Calculated properties

- orthorhombic KPdPuS3 [Cmcm]: HSE06 hybrid DFT calculated energy band gap 0.67 eV
- orthorhombic As2BiLa4 [Cmcm]: r²SCAN+rVV10 calculated energy band gap 0.00 eV
- trigonal CdF9K3Li2 [P-3m1]: HSE06 hybrid DFT calculated energy band gap 0.14 eV
- monoclinic ordered Ba1.5Sr3.5Ga2 [C2/m]: r2SCAN meta-GGA calculated energy band gap 0.00 eV